- MgLi5SiP [P-6m2, #187]: r2SCAN formation energy -0.51 eV/atom
- CoLaGeH [P4/nmm, #129]: PBEsol formation energy -0.68 eV/atom
- Be2Sc3Si2As [P-6m2, #187]: r²SCAN+rVV10 formation energy -0.84 eV/atom
- MoPbO4 [Cmcm, #63]: r2SCAN formation energy -1.92 eV/atom; vs expt.: MoPbO4 (wulfenite, I41/a): formation enthalpy -1051.9 kJ/mol (298.15 K)
- Ga12Rb2Se13 [P1, #1]: r²SCAN+rVV10 formation energy -0.76 eV/atom
- Ba2TlTeO6 [Fm-3m, #225]: PBEsol formation energy -1.86 eV/atom
- LiBH4 [Cc, #9]: r²SCAN+rVV10 formation energy -0.37 eV/atom; vs expt.: LiBH4 (Pnma): formation enthalpy -184 kJ/mol, or -0.318 eV/atom (298 K)
- BeKAs [P63/mmc, #194]: r2SCAN formation energy -0.54 eV/atom
- PtPo2 [P-3m1, #164]: r²SCAN+D4 formation energy -0.29 eV/atom
- CrSCl [I41md, #109]: r²SCAN+rVV10 formation energy -1.01 eV/atom
- TiCr2 [Fd-3m]: r2SCAN formation energy 0.08 eV/atom
- NbFe2LiO6 [R-3, #148]: r²SCAN+U formation energy -2.13 eV/atom
- BiYO2Se [I4mm, #107]: r2SCAN formation energy -2.22 eV/atom
- TaTi6Ho9O28 [R-3m, #166]: r2SCAN formation energy -3.67 eV/atom
- Re2Nb3 [P4/mmm, #123]: r2SCAN formation energy -0.30 eV/atom
- ScTlSe2 [P-3m1, #164]: r²SCAN+rVV10 formation energy -1.43 eV/atom